Calculated properties

CsK3AuCl3 in Pm-3m, -1.5% biaxial strain in the (111) plane; DFT-LDA; total energy per atom referenced to zero strain 1.027 meV/atom; mean in-plane stress σ_∥ (positive = tensile) -0.303 GPa
Ti2Sn in P63/mmc, +3% biaxial strain in the (0001) plane, other dimensions held; PET-OMat-S (machine-learned potential); total energy per atom referenced to zero strain 28.02 meV/atom; mean in-plane stress σ_∥ (positive = tensile) 7.510 GPa
rhombohedral double perovskite Ba2BiTaO6, +2% biaxial strain in the (10-10) plane; PET-OMat-S (machine-learned potential); total energy per atom referenced to zero strain 3.734 meV/atom; mean in-plane stress σ_∥ (positive = tensile) 2.886 GPa
Si3Se4 in Pbam, +0.8% uniaxial strain along [010]; r2SCAN meta-GGA; total energy per atom referenced to zero strain 1.801 meV/atom; uniaxial stress (+ tensile, − compressive) -0.925 GPa
Pb3Sn2SeTe4 in I4mm, +2.4% uniaxial strain along [100], other dimensions held; DFT (PBEsol); total energy per atom referenced to zero strain 4.302 meV/atom; uniaxial stress (+ tensile, − compressive) 1.810 GPa
YZnPO in R-3m, +2.25% shear strain between [1-100] and [11-20]; PET-MAD-S 1.6+D3(BJ) (machine-learned potential); total energy per atom referenced to zero strain 1.450 meV/atom; τ_shear 1.299 GPa
ZnS (zinc(II) sulfide) in P3m1, +2% biaxial strain in the (11-20) plane; r2SCAN meta-GGA; total energy per atom referenced to zero strain 6.982 meV/atom; mean in-plane stress σ_∥ (positive = tensile) 2.838 GPa
Cu2ZnSiS2Te2 in C2, +1.5% biaxial strain in the (001) plane, other dimensions held; r2SCAN+D4+SOC; total energy per atom referenced to zero strain 4.821 meV/atom; mean in-plane stress σ_∥ (positive = tensile) 2.303 GPa
Ta2O5 (tantalum(V) oxide) in Cmmm, +1.6% biaxial strain in the (010) plane; r2SCAN meta-GGA; total energy per atom referenced to zero strain 11.50 meV/atom; mean in-plane stress σ_∥ (positive = tensile) 8.137 GPa
ordered In0.5Ga0.5N in P-4m2, -2% biaxial strain in the (100) plane; PET-OMat-S (machine-learned potential); total energy per atom referenced to zero strain 10.46 meV/atom; mean in-plane stress σ_∥ (positive = tensile) -6.195 GPa
PtNi in R-3m, -1% biaxial strain in the (11-20) plane; MEAM (force field); total energy per atom referenced to zero strain 2.794 meV/atom; mean in-plane stress σ_∥ (positive = tensile) -3.404 GPa
Hf2SnS4TeSe in Cm, +2.25% shear strain between [100] and [010]; rev-vdW-DF2 (remark: doubtful); total energy per atom referenced to zero strain 0.427 meV/atom
magnesium metasilicate post-perovskite in Cmcm, +2% uniaxial strain along [010]; r2SCAN+D4; total energy per atom referenced to zero strain 4.148 meV/atom; uniaxial stress (+ tensile, − compressive) 8.201 GPa
2H-chromium disulfide in P63/mmc, +3.6% shear strain between [11-20] and [0001]; r2SCAN+D3(BJ); total energy per atom referenced to zero strain 0.520 meV/atom; τ_shear 0.262 GPa
beta-Cu2HgI4 in I-42m, +1.5% uniaxial strain along [001]; MACE-MPA-0+D3(BJ) (machine-learned potential); total energy per atom referenced to zero strain 0.265 meV/atom; uniaxial stress (+ tensile, − compressive) 0.178 GPa
BaO2 (barium dioxide) in Cmcm, -1.2% uniaxial strain along [010]; SevenNet-l3i5 (machine-learned potential); total energy per atom referenced to zero strain 0.079 meV/atom; uniaxial stress (+ tensile, − compressive) -0.094 GPa